Ru(0001), with a quarter layer of O in hcp hollows (2×2), reaction SiMe3(NMe2) → SiMe3* + NMe2* (dissociative adsorption), 1.01 nm² cell by r²SCAN+rVV10 (remark: this method missed its lab check on barriers; a higher saddle may lie on the way) → activation barrier from the adsorbed state 0.59 eV, ETS relative to separated reactants -0.62 eV, barrier for the reverse reaction 1.23 eV, overall activation energy, largest rise from any state to a later one 0.59 eV
hexafluoroacetylacetone (enol) adsorbed on bare TiN(100), coverage 0.86 per nm², intact by rev-vdW-DF2 (remark: the same calculation in r2SCAN+rVV10 missed its lab check; at best metastable, as a reacted form is lower in r2SCAN+rVV10) → E_slab+ads − E_slab − E_ads,free -2.71 eV
amorphous Al2O3 with 7.2 OH per nm², MoO2Cl2 adsorbed on a full inhibitor layer of 2,2,6,6-tetramethyl-3,5-heptanedione (enol) (bound by Hthd + OH* → C11H19O2* + H2O; 1.8 per nm²), less one molecule per cell,, 1.11 nm² cell by HSE06-D3(BJ)//r²SCAN+rVV10 (remark: not checked against measurements; one patch of a glass that a learned potential made; the slab has a lower form) → molecular adsorption energy (negative if bound) -1.80 eV
bare Mo(110), aniline adsorbed, 1.12 nm² cell by transition-state theory on rev-vdW-DF2//r²SCAN+rVV10 (remark: this method missed its lab check on desorption) → Arrhenius activation energy for molecular desorption (250 °C) 3.17 eV, log10 of the molecular desorption rate constant in s⁻¹ at 150 °C -18.6, log10 of the molecular desorption rate constant in s⁻¹ at 250 °C -11.3, log10 of the molecular desorption rate constant in s⁻¹ at 350 °C -6.4, log10 of the molecular desorption rate constant in s⁻¹ at 450 °C -2.9
4H-silicon carbide (space group P6_3mc), Si-site vacancy next to B at the Si position, at the energy minimum of the migration path by hybrid DFT (HSE06) (remark: a rival form or path lies close; the supercell may bias an open shell's anisotropy; not checked against measurements) → lowest principal value of the force dipole tensor at defect charge q = 0 (positive when it dilates the crystal) -36.8 eV, middle principal value of the elastic dipole tensor Pij at q = 0 (positive = expands the crystal) -15.6 eV, largest eigenvalue of the defect force-dipole tensor at charge 0 (positive when the defect expands the lattice) -7.4 eV
clean copper (111) surface, reaction MoO2Cl2 → MoO2Cl* + Cl* at a full inhibitor layer of butylphosphonic acid (bound by BuPO3H2 → PC4H10O3* + ½ H2; 5.4 per nm²), at a gas pressure of 10 Pa, in a 1.48 nm² simulation cell by transition-state theory on optB88-vdW//r²SCAN+rVV10 (remark: not checked against measurements; from a constrained structure, not a true saddle; includes a rearrangement of the surface; the inhibitors move aside, over an unknown barrier; the product can fall back, so it assumes a further step that takes 1 s; the top may be a constrained point on the way into the layer; with estimated vibrations) → log10 of the net rate per site in s⁻¹ at 250 °C, ignoring competing reactions -21.2, log10 of the net rate per site in s⁻¹ at 400 °C, ignoring competing reactions -19.4, log10 of the net rate per site in s⁻¹ at 550 °C, ignoring competing reactions -18.1
AlN(0001) with three NH2 and one NH3 per four outermost Al atoms, one on each, O atom (in C2H3O2, which has no bond to the surface; bonded to C; accepting 2 H bonds from N; one of 2 alike) of reacted acetic acid (split into C2H3O2 (with no bond to the surface) and H (on N)), at a coverage of 1.00/nm² by HSE06 ΔSCF on r²SCAN+rVV10 geometries (remark: its lab check passed, but had no case like this; the slab has an unscreened polarization field; the slab's own field lowers the top's lines by roughly 0.55 eV against the substrate's; other products may be lower) → O 1s core-electron binding energy (CEBE) from the adsorbate-free substrate's vacuum level on a scale anchored to one measured line 534.49 eV
SiH4 adsorbed on diamond(100)-(2×1) with one H on each dimer atom, non-dissociative adsorption, θ = 0.99 nm⁻² by RPA@PBEsol//r²SCAN+rVV10 (remark: not checked against measurements) → E_slab+ads − E_slab − E_ads,free -0.12 eV
Ta(CO)4 adsorbed on Al-terminated Al3Ta(110) by RPBE//rev-vdW-DF2 (remark: the same calculation in rev-vdW-DF2 missed its lab check) → formation energy (reference phases: Ta(s), CH4(g), H2O(g), H2(g)) 7.51 eV
Y2O3 in the amorphous state, reaction Y-O + H2O → Y-OH + H-O of one molecule with one Y-O bond, one site picked for a low TS, d(Y–O) = 3.91 Å, CN(attacked Y) = 5 O, CN(leaving O) = 3 Y, ∠Y–O–Y = 81°, 89°, 136° to the bond by PBE0-D3(BJ) on r²SCAN+rVV10 geometries (remark: the same calculation in r2SCAN+rVV10 missed its lab check on reaction energies; a learned potential made the glass; other bonds change too; the search is unsure in glasses with a metal; the molecule falls apart with no barrier; the attacked bond doesn't fully break; counted from a lower form of the glass) → net reaction energy E_rxn (reference: molecule in vacuum and empty glass matrix, negative values favorable) -1.22 eV
dissociation of Te(SH)2⁺ into Te(SH)⁺ and SH in the gas phase by ωB97M-V//ωB97X-D3(BJ) (remark: not checked against measurements; a ground state's spin is unsure) → ΔE_diss(0 K) 2.37 eV
NbOI2-type monolayer NbOI2, at +2% strain along the metal-oxygen chain axis with the other axis held, relaxed from a polar start by DFT (r2SCAN) (remark: not checked against measurements) → valence-band maximum (VBM) vs. vacuum above the slab -5.526 eV, CBM vs. vacuum (top surface) -4.203 eV
doubly H-occupied O vacancy in amorphous indium gallium oxide (In/Ga = 1/2) by HSE06 (relaxed in HSE06) (remark: a learned potential made the glass; not checked against measurements; a larger cell would probably lower r2SCAN's barrier at some sites) → H2 formation barrier standard deviation over sites (lowest single hop from two metal-bound H, defect charge 0) 0.57 eV, standard deviation across sites of the minimum single-step activation energy for 2 M–H → M–H + OH (M = metal, q = 0) 0.68 eV
one adsorbed Ir atom on an Rh(110) substrate by transition-state theory on RPBE with PBEsol's prefactor (remark: the same calculation in r2SCAN+rVV10 missed its lab check on barriers; functionals disagree on its spin; the prefactor is assumed, and may be tenfold off) → adatom-surface atom exchange rate per path at 25 °C 2.1 s⁻¹, adatom-surface atom exchange rate per path at 100 °C 500 s⁻¹, adatom-surface atom exchange rate per path at 250 °C 250000 s⁻¹, adatom-surface atom exchange rate per path at 400 °C 7.9e+06 s⁻¹
gas-phase reaction Al(CH3CH(CH3)O)(C2H5)2 → Al(CH3CH(CH3)O)(C2H5)(CH2) + CH3 by a collision-limit estimate on ωB97M-V//PBE0-D3(BJ) with Lindemann falloff (remark: not checked against measurements) → common logarithm of an upper bound to k in s⁻¹ at 300 °C, N2 bath gas at 100 Pa -12.5
isolated Ir adatom on 1 ML pseudomorphic Pt/Ir(111) by transition-state theory on RPBE with r²SCAN+rVV10's prefactor (remark: not checked against measurements; functionals disagree on its spin; the added element's arrangement is assumed) → hopping rate per path in the easiest direction at 25 °C 1.4e+08 s⁻¹, hopping rate per path in the easiest direction at 100 °C 9.6e+08 s⁻¹, hopping rate per path in the easiest direction at 250 °C 8.3e+09 s⁻¹, hopping rate per path in the easiest direction at 400 °C 2.7e+10 s⁻¹
HBr/β-Ga2O3(010) (reconstructed, initially bare, HBr coverage 7.3 nm⁻²), 1.37 nm² supercell by r²SCAN+rVV10 (remark: a rebuilt layer, which a real surface needn't reach) → avg. Bader partial charge, added H on 1 O 0.62 e, average H–O bond length of added H bonded to 1 O 0.977 Å
second transition state of water attack on the SiO2 model cluster Si(OSiH3)2(OH)-OSiH3 in aqueous solution (Si–O cleavage pathway), 3 further explicit waters, in pure water, associative path; at this point: H transfer by B3LYP-D4/C-PCM → r(Si–O_leaving) 1.758 Å, magnitude of the imaginary vibrational frequency 412 cm⁻¹
free pair of neutral argon and zinc atoms, lowest state found, referenced to the free atoms by scalar-relativistic ωB97M-V (remark: not checked against measurements) → interatomic potential at 1.1 Å 54.71 eV, interatomic potential at 1.2 Å 36.93 eV, interatomic potential at 1.3 Å 25.02 eV, interatomic potential at 1.4 Å 17.08 eV, interatomic potential at 1.5 Å 11.81 eV, interatomic potential at 1.6 Å 8.293 eV
monoclinic hafnium oxide (space group P2_1/c), In at the Hf position, in the q = -1 charge state by DFT (r2SCAN) → nearest-neighbor In–O distance 2.10 Å, k_stretch(In–O) for the nearest O 7.4 eV/Å², In–O distance to the 2nd nearest O atom 2.11 Å, bond-stretching force constant between indium and its 2nd closest oxygen atom 6.5 eV/Å², d(In–O) for the 3rd nearest O atom 2.17 Å, k_stretch(In–O) for the 3rd nearest O 4.3 eV/Å²
amorphous WO3 with 4.1 OH/nm² (model of the native oxide on W), reaction O-H* + Ru(tmm)(CO)3 → O-Ru(CO)3(tmm·H)* (Ru(tmm)(CO)3 = tricarbonyl(trimethylenemethane)ruthenium) at a full inhibitor layer of acetic acid (bound by AcOH + OH* → C2H3O2* + H2O; 3.4 per nm²), surface cell area 1.46 nm² by HSE06-D3(BJ)//r²SCAN+rVV10 (remark: not checked against measurements; an unconfirmed saddle; one patch of a glass that a learned potential made) → ETS relative to the separated reactants 0.85 eV, Ea from the adsorbed state 1.72 eV, inhibitor-induced shift in transition-state energy (inhibited minus uninhibited surface, each at its best site) 0.67 eV
a-InGaZnO (In:Ga:Zn = 1:1:4), O atom (bonded to 2 Ga and 2 Zn at 1.84 to 2.10 Å), non-defective cell, melt-quench realization 3 by LAK on r²SCAN geometries (remark: such values missed their lab check; a learned potential made the glass) → C_Q(¹⁷O) 2.08 MHz
gas-phase reaction SiCl3(NMe2) → SiCl2(NMe2) + Cl by a collision-limit estimate on ωB97M(2)//PBE0-D3(BJ) (remark: not checked against measurements) → log₁₀ of the upper-bound high-pressure-limit rate coefficient in s⁻¹ at 200 °C -34.0, log₁₀ of the upper-bound high-pressure-limit rate coefficient in s⁻¹ at 300 °C -25.0, log₁₀ of the upper-bound high-pressure-limit rate coefficient in s⁻¹ at 400 °C -18.8
Ni(CH2CHCH2)* → Ni(CH2CHCH)* + H* on Al/Ni-terminated NiAl(110) by RPBE//rev-vdW-DF2 (remark: this method puts whole depositions too far uphill) → energy change of the surface reaction, each species adsorbed on its own 0.95 eV